{"compound": "an O vacancy with 2 Al in place of Hf and Zr beside it near the interface of orthorhombic Hf0.5Zr0.5O2(100) on amorphous SiO2", "system": "0.3 Å into the orthorhombic Hf0.5Zr0.5O2 from interface 1", "method": "TASK", "remark": "one site in one model; involves a charge at which the stack's own anions bond to each other; the same calculation in HSE06 missed its lab check", "transition level above valence band of orthorhombic Hf0.5Zr0.5O2 (+2/0) [eV]": 0.65}
{"compound": "H interstitial (H_i) near the interface, o-Hf₀.₅Zr₀.₅O₂(100) on a-Al₂O₃", "system": "1.4 Å into the orthorhombic Hf0.5Zr0.5O2 from interface 1, bonded to 1 O + 1 Zr at charge +1, bonded to 2 Hf + 1 Zr at charge -2", "method": "HISS", "remark": "one site in one model; one charge is only metastable; the same calculation in HSE06 missed its lab check", "transition level above valence band of orthorhombic Hf0.5Zr0.5O2 (-1/-2) [eV]": 6.70}